Simulation summary

1. amorphous InGaZnO4 (cooled at 3 K/ps), O atom (bonded to 1 In, 1 Ga and 1 Zn; 3.55 Å from the defect) at an O vacancy (charge +2; the missing O was bonded to 2 Ga and 1 Zn; nearest metals Ga at 1.9 Å, Zn at 1.9 Å, Ga at 2.0 Å, Zn at 3.2 Å and Zn at 3.3 Å): r2SCAN (remark: such values missed their lab check; a learned potential made the glass) ¹⁷O C_Q 4.87 MHz, η_Q 0.56
2. amorphous phase of In-Ga-Zn-O with 2:2:1 cation stoichiometry, O atom (bonded to 1 In, 1 Ga and 1 Zn at 1.82 to 2.13 Å), defect-free, quenched sample 1: r2SCAN (remark: such values missed their lab check; a learned potential made the glass) ¹⁷O C_Q 5.08 MHz, η_Q 0.43
3. amorphous In-Ga-Zn oxide (In:Ga:Zn = 3:1:1), O atom (bonded to 3 In and 1 Ga; 3.31 Å from the defect) at interstitial H (charge -1; as H on metal; nearest metals Ga at 1.6 Å, Ga at 2.1 Å, Ga at 3.1 Å, In at 3.2 Å and In at 3.2 Å): LAK on r²SCAN geometries (remark: such values missed their lab check; a learned potential made the glass; usually not the lowest form at this charge) ¹⁷O C_Q 2.60 MHz
4. amorphous indium-zinc oxide (1:3 In:Zn), O atom (bonded to 2 In and 2 Zn; 2.94 Å from the defect) at an O vacancy (charge 0; the missing O was bonded to 1 In and 3 Zn; nearest metals Zn at 1.7 Å, Zn at 1.8 Å, In at 2.0 Å, Zn at 2.4 Å and In at 3.3 Å): LAK on r²SCAN geometries (remark: such values missed their lab check; a learned potential made the glass) ¹⁷O C_Q 1.41 MHz
5. amorphous phase of In-Ga-Zn-O with 4:1:1 cation stoichiometry, O atom (bonded to 4 In at 2.12 to 2.31 Å), defect-free, quenched sample 1: r²SCAN with semicore states (remark: such values missed their lab check; a learned potential made the glass) ¹⁷O C_Q 2.74 MHz
6. amorphous phase of In-Ga-Zn-O with 3:1:2 cation stoichiometry, O atom (bonded to 3 In and 1 Zn; 3.13 Å from the defect) at an O vacancy holding two H (charge +2; as one H on metal and a hydroxyl; the missing O was bonded to 2 In and 1 Ga; nearest metals In at 2.1 Å, In at 2.4 Å, Ga at 2.4 Å, Ga at 3.2 Å and Zn at 3.5 Å): r2SCAN (remark: such values missed their lab check; a learned potential made the glass) ¹⁷O C_Q 3.58 MHz, η_Q 0.50
7. amorphous In-Zn oxide (In:Zn = 1:1), O atom (neighbours Zn at 2.02 Å (which has 4 O), In at 2.18 Å (6 O), In at 2.19 Å (5 O), In at 2.23 Å (6 O); 2.67 Å from the defect) at interstitial H (charge -1; as H on metal; nearest metals Zn at 1.7 Å, Zn at 1.8 Å, In at 2.2 Å, Zn at 3.3 Å and Zn at 3.3 Å): HSE06 on r²SCAN geometries (remark: such values missed their lab check; a learned potential made the glass; usually not the lowest form at this charge; includes a lasting rearrangement of the glass) ¹⁷O C_Q 2.01 MHz, η_Q 0.57
8. amorphous phase of In-Ga-Zn-O with 2:1:1 cation stoichiometry, O atom (bonded to 1 In and 2 Ga at 1.85 to 2.24 Å), defect-free, quenched sample 2: r²SCAN with semicore states (remark: such values missed their lab check; a learned potential made the glass) ¹⁷O C_Q 4.58 MHz
9. amorphous phase of In-Ga-Zn-O with 1:2:1 cation stoichiometry, O atom (bonded to 1 In and 2 Ga; 2.74 Å from the defect) at an O vacancy holding one H (charge -1; as H on metal; the missing O was bonded to 3 Ga; nearest metals In at 1.6 Å, Zn at 1.7 Å, In at 2.6 Å, Ga at 2.7 Å and Zn at 3.9 Å): HSE06 on r²SCAN geometries (remark: such values missed their lab check; a learned potential made the glass; metals trap two of the electrons, and in HSE06 such forms are almost never as stable as charge +1) ¹⁷O C_Q 5.48 MHz
10. amorphous phase of In-Ga-Zn-O with 2:1:2 cation stoichiometry, O atom (bonded to 1 In and 2 Zn; 2.55 Å from the defect) at interstitial H (charge +1; as a hydroxyl; nearest metals Zn at 2.4 Å, Zn at 2.5 Å, In at 2.8 Å, Ga at 3.0 Å and In at 3.1 Å): HSE06 on r²SCAN geometries (remark: such values missed their lab check; a learned potential made the glass; the sign means little, as η is near 1) ¹⁷O C_Q 3.41 MHz
11. amorphous In-Ga-Zn oxide (In:Ga:Zn = 10:1:1), O atom (bonded to 4 In; 3.05 Å from the defect) at an O vacancy holding one H (charge +1; as H on metal; the missing O was bonded to 3 In; nearest metals In at 2.0 Å, In at 2.3 Å, In at 2.4 Å, In at 3.1 Å and In at 3.6 Å): r2SCAN (remark: such values missed their lab check; a learned potential made the glass) ¹⁷O C_Q 1.58 MHz, η_Q 0.55
12. amorphous In-Ga-Zn oxide (In:Ga:Zn = 5:1:6), O atom (bonded to 2 In and 2 Zn at 1.92 to 2.29 Å), defect-free, quenched sample 3: r2SCAN (remark: such values missed their lab check; a learned potential made the glass) ¹⁷O C_Q -1.68 MHz, η_Q 0.83
13. a-Ga2O3, O atom (bonded to 3 Ga; to 4 Ga without the defect; 2.87 Å from the defect) at an O vacancy holding one H (charge -1; as H on metal; the missing O was bonded to 3 Ga; nearest metals Ga at 1.3 Å, Ga at 1.6 Å, Ga at 2.6 Å, Ga at 3.5 Å and Ga at 3.5 Å): r2SCAN (remark: such values missed their lab check; a learned potential made the glass; metals trap two of the electrons, and in HSE06 such forms are almost never as stable as charge +1) ¹⁷O C_Q 4.83 MHz, η_Q 0.44
14. amorphous gallium-zinc oxide (1:1 Ga:Zn), O atom (bonded to 3 Ga at 1.81 to 1.93 Å), defect-free, quenched sample 1: LAK on r²SCAN geometries (remark: such values missed their lab check; a learned potential made the glass) ¹⁷O C_Q 4.87 MHz
15. amorphous phase of In-Ga-Zn-O with 1:3:2 cation stoichiometry, O atom (bonded to 2 In, 1 Ga and 1 Zn; 3.16 Å from the defect) at interstitial H (charge -1; as H on metal; nearest metals In at 1.7 Å, Zn at 1.9 Å, Ga at 2.3 Å, Ga at 2.9 Å and In at 3.3 Å): r2SCAN (remark: such values missed their lab check; a learned potential made the glass; usually not the lowest form at this charge) ¹⁷O C_Q 1.75 MHz, η_Q 0.65
16. amorphous gallium-zinc oxide (1:5 Ga:Zn), O atom (bonded to 1 Ga and 2 Zn at 1.81 to 1.96 Å), defect-free, quenched sample 1: r²SCAN with semicore states (remark: such values missed their lab check; a learned potential made the glass; the sign means little, as η is near 1) ¹⁷O C_Q -4.61 MHz